[Boltzmann equation in PET-MAD, on a structure that the potential relaxed and DFT didn't] NaAlSb4 [Pnma], temperature: 300: proportion of lattice thermal conductivity due to interband phonon tunnelling at 300 K (Boltzmann transport, machine-learned interatomic potential) = 10.69 %, MLIP-BTE ratio of four-phonon to total scattering for heat-conducting modes at T = 300 K = 20.1 %, thermal-conductivity-weighted median phonon mean free path at 300 K from the BTE with a machine-learning interatomic potential = 7.2 nm, lattice thermal conductivity κa at 300 K (Boltzmann transport, ML potential) = 0.47 W/(m·K), lattice thermal conductivity κb at 300 K from BTE calculations with an ML potential = 1.57 W/(m·K), lattice contribution to the c-axis thermal conductivity at 300 K from Boltzmann transport theory with a machine learning potential (MLP) = 0.48 W/(m·K)
[AMSET without the carriers' screening of phonons (r2SCAN's bands fitted to HSE06's, with spin-orbit coupling)] CdZnSb2 [P212121], temperature: 300, bands: hse06, carriers: electrons, doping: 19: electron mobility at 300 K (AMSET) = 670 cm²/(V s), AMSET electron mobility along the second-best axis at 300 K = 667 cm²/(V s), fraction of electron scattering due to polar phonons in the pure crystal at 300 K = 93 %, Fröhlich scattering rate for electrons in the pristine material at 300 K = 13.8 per ps, electron mobility at n = 10¹⁹ cm⁻³ and 300 K (AMSET) = 479 cm²/(V s), σ (AMSET, ne = 10¹⁹ cm⁻³, T = 300 K) = 767 S/cm
[r2SCAN] Ag4Au2Bi [Cmcm]: spin polarization of the current (negative for minority spin) = 0.00 %, ωp,min over all directions = 5.36 eV, max. eigenvalue of the ωp tensor = 6.35 eV, resistivity–MFP product = 13.7 10⁻¹⁶ Ω m², resistivity–mean free path product along the most favorable axis = 11.6 10⁻¹⁶ Ω m², ρλ along the worst axis = 16.0 10⁻¹⁶ Ω m²
[r2SCAN+U] La2Gd2Cu2ZrTiO12 [P21]: computed VBM–CBM gap = 1.7 eV
[r2SCAN] Ca2MoRe2O12 [C2/c], temperature: 300: κ_lat along the highest-conductivity axis (T = 300 K, r²SCAN) = 1.38 W/(m·K), isotopically pure average lattice thermal conductivity at 300 K (r2SCAN, BTE) = 1.27 W/(m·K), four-phonon (4ph) share of scattering among the phonons responsible for heat transport at 300 K from the Peierls–Boltzmann equation in r2SCAN = 8.9 %, phonon mean free path at 50% cumulative lattice thermal conductivity at 300 K (BTE, r2SCAN) = 13.4 nm, a-axis lattice thermal conductivity at 300 K (r2SCAN, phonon BTE) = 1.15 W/(m·K), b-axis κl at T = 300 K obtained by solving the BTE with the r²SCAN functional = 1.38 W/(m·K)
[Boltzmann equation in PET-MAD, on a structure that the potential relaxed and DFT didn't] ZnTiTeO6 [P42nm], temperature: 300: BTE-calculated κ_latt in the direction of easiest heat flow at 300 K (ML interatomic potential) = 7.95 W/(m·K), lowest directional lattice thermal conductivity at 300 K from the Boltzmann transport equation with a machine-learning interatomic potential = 7.83 W/(m·K), MLIP-based Boltzmann-transport lattice thermal conductivity anisotropy (highest/lowest direction) at 300 K = 1.02, κL,avg (300 K, isotopically pure, BTE, MLIP) = 8.00 W/(m·K), proportion of lattice thermal conductivity due to interband phonon tunnelling at 300 K (Boltzmann transport, machine-learned interatomic potential) = 6.58 %, MLIP-BTE ratio of four-phonon to total scattering for heat-conducting modes at T = 300 K = 5.8 %
[PBEsol] LiMgCoB6 [Pmma]: ρ_calc = 3.47 g/cm^3, energy relative to competing phases = 77 meV per atom, DOS at the Fermi level = 0.31 per eV per atom
[r2SCAN+rVV10] Ag3Cd3Ga11Te20 [R3]: bulk modulus = 27 GPa